Q: What does PBEsol+D3 give for Al_Cd in MgCdI4 (R-3m) (sublattice concentration 1/4) (remark: doubtful: the moment doesn't fit the electron count, so bands are partly filled on this k-mesh)?
A: The net spin moment of the cell is 0.778 μB and the largest spin moment on one atom is 0.295 μB.

Q: What does r2SCAN+SOC give for Sb substituting for Mg in BaMgSiS4 (P21/m) (1 in 4)?
A: The net spin moment of the cell is 0.938 μB, the largest spin moment on one atom is 0.344 μB and the largest orbital moment on one atom, in size is 0.006 μB.

Q: What does rev-vdW-DF2 give for Mo_Hf (next to 1 Hf, 12 Mn and 3 Nb) in Hf3NbMn8 (P3m1) (sublattice concentration 1/9) (remark: doubtful)?
A: The net spin moment of the cell is 3.536 μB.

Task: estimate the r2SCAN+D3(BJ)-ATM result for N_O (site 2 of 3) in KLaTi2O6 (Imm2) (sublattice concentration 1/24).
Answer: net spin moment of the cell 1 μB and largest spin moment on one atom 0.690 μB

Task: estimate the DFT-PBEsol result for V_Zn^{×} (site 2 of 5) in MgZn5S3Te3 (P3m1) (cell size N_atoms = 36) (remark: doubtful).
Answer: net spin moment of the cell 0.326 μB and largest spin moment on one atom 0.056 μB

Task: estimate the DFT-r2SCAN result for Si substituting for Al (site 5 of 6) in InGaAl6N8 (P3m1) (16.7% Si) (remark: doubtful).
Answer: net spin moment of the cell 0.383 μB and largest spin moment on one atom 0.118 μB

Q: What does SCAN+rVV10 give for Ta_Mo (site 1 of 2) in tetragonal Gd2Mo3O12 (sublattice concentration 1/6)?
A: The net spin moment of the cell is 27 μB and the largest spin moment on one atom is 6.825 μB.

Q: What does DFT-HSE06 give for V_Rb^{×} in RbHS (R3m) (cell size N_atoms = 36) (remark: doubtful)?
A: The net spin moment of the cell is 1 μB.

Task: estimate the DFT-PBEsol result for Mn_Fe in Ba3MgFe2O9 (P-3m1) (sublattice concentration 1/6).
Answer: net spin moment of the cell 1 μB and largest spin moment on one atom 2.095 μB

Q: What does DFT-r2SCAN give for Zn_Co in Heusler FeCo2Ge (Fm-3m) (sublattice concentration 1/16)?
A: The net spin moment of the cell is 47 μB and the largest spin moment on one atom is 3.129 μB.

Q: What does rMS-RPBEl give for a neutral Te-on-I antisite in BiTeO3I (P21/c) (24-atom cell)?
A: The net spin moment of the cell is 0.999 μB and the largest spin moment on one atom is 0.446 μB.

Q: What does r2SCAN+D4 give for Ga_Zn in ZnCN2 (I-42d) (sublattice concentration 1/12)?
A: The net spin moment of the cell is 1 μB and the largest spin moment on one atom is 0.189 μB.

Task: estimate the DFT-r2SCAN result for Si_Al (next to 3 P and 1 Sb) in Al5PAsSb3 (R3m) (sublattice concentration 1/20) (remark: doubtful: the moment doesn't fit the electron count, so bands are partly filled on this k-mesh).
Answer: net spin moment of the cell 0.556 μB and largest spin moment on one atom 0.121 μB

Task: estimate the rMS-RPBEl result for Nb_Ga in 2H beta-GaSe (sublattice concentration 1/16).
Answer: net spin moment of the cell 2 μB and largest spin moment on one atom 1.329 μB

Q: What does DFT-PBEsol give for V_P^{×} (site 3 of 7) in In4Ga2AlP7 (R3m) (cell size N_atoms = 42) (remark: doubtful: the moment doesn't fit the electron count, so bands are partly filled on this k-mesh)?
A: The net spin moment of the cell is 0.525 μB and the largest spin moment on one atom is 0.048 μB.

Task: estimate the PBEsol+SOC result for Pt substituting for Ag (4-fold site) in Ag2SiS3 (P21/c) (1 in 8) (remark: doubtful: the moment doesn't fit the electron count, so bands are partly filled on this k-mesh).
Answer: net spin moment of the cell 0.830 μB, largest spin moment on one atom 0.282 μB and largest orbital moment on one atom, in size 0.144 μB

Task: estimate the DFT-PBEsol result for N substituting for O (3-fold site) in LuBiO4 (C2/c) (1 in 16).
Answer: net spin moment of the cell 1 μB and largest spin moment on one atom 0.681 μB

Q: What does HISS give for Ti substituting for V in Ba2V2O5 (P4/mmm) (1 in 8) (remark: doubtful: the cells may be in different spin or electronic states, so their differences needn't come from the stated change)?
A: The net spin moment of the cell is 15 μB.

Q: What does TASK give for Er_Ca in α-CaF2 (sublattice concentration 1/8)?
A: The net spin moment of the cell is 2 μB and the largest spin moment on one atom is 2.035 μB.

Task: estimate the DFT-r2SCAN result for As_O (site 1 of 3) in Ta2O5 (Pmmn) (with 10% arsenic) (remark: doubtful: the moment doesn't fit the electron count, so bands are partly filled on this k-mesh).
Answer: net spin moment of the cell 0.803 μB and largest spin moment on one atom 0.408 μB

Q: What does DFT-r2SCAN give for Pd substituting for Cu in stannite Cu2HgGeS4 (I-42m) (1 in 8) (remark: doubtful)?
A: The net spin moment of the cell is 0.407 μB and the largest spin moment on one atom is 0.177 μB.

Task: estimate the mBEEF result for a neutral Cd vacancy (site 2 of 2) in Mg3Cd2ZnSe6 (P3m1) (48-atom cell) (remark: doubtful: the moment doesn't fit the electron count, so bands are partly filled on this k-mesh).
Answer: net spin moment of the cell 1.556 μB and largest spin moment on one atom 0.265 μB

Q: What does DFT-PBEsol give for Bi_Se (next to 3 Zr) in HfZrS2Se2 (P2/m) (sublattice concentration 1/8) (remark: doubtful)?
A: The net spin moment of the cell is 0.095 μB and the largest spin moment on one atom is 0.052 μB.

Task: estimate the SCAN+rVV10 result for Hf_Nb in NbVO5 (Pnma) (sublattice concentration 1/4) (remark: doubtful).
Answer: net spin moment of the cell 0.500 μB and largest spin moment on one atom 0.251 μB

Q: What does vdW-DF2 give for Sc_La in Ba2LaFeO6 (Fm-3m) (sublattice concentration 1/4)?
A: The net spin moment of the cell is 12 μB and the largest spin moment on one atom is 2.381 μB.

Task: estimate the PBEsol+D3 result for Cl_O (site 2 of 4) in monoclinic LaPO4 (sublattice concentration 1/16).
Answer: net spin moment of the cell 1 μB and largest spin moment on one atom 0.449 μB

Task: estimate the rVV10 result for V_I^{×} in ZrCl2I2 (P2/c) (cell size N_atoms = 30).
Answer: net spin moment of the cell 1 μB and largest spin moment on one atom 0.314 μB

Q: What does r2SCAN+D3(BJ) give for Si_P in alpha-CuP2O4H4 (with 25% silicon)?
A: The net spin moment of the cell is 1 μB and the largest spin moment on one atom is 0.737 μB.

Q: What does DFT-PBEsol give for a neutral Sr vacancy (5-fold site) in Sr2ScO3F (P4/nmm) (28-atom cell) (remark: doubtful: the moment doesn't fit the electron count, so bands are partly filled on this k-mesh)?
A: The net spin moment of the cell is 1.875 μB and the largest spin moment on one atom is 0.267 μB.

Task: estimate the mTASK result for V_Cl^{×} (4-fold site) in Cs2AgCl7 (C2/m) (cell size N_atoms = 30).
Answer: net spin moment of the cell 1.001 μB and largest spin moment on one atom 0.153 μB

Task: estimate the DFT-HSE06 result for Cl substituting for Te (next to 6 Pb) in Pb2SnSTe2 (P3m1) (1 in 8) (remark: doubtful).
Answer: net spin moment of the cell 0.500 μB and largest spin moment on one atom 0.024 μB

Q: What does DFT-r2SCAN give for Pt_Zn in Zn2SiO4 (I-42d) (sublattice concentration 1/8)?
A: The net spin moment of the cell is 2 μB.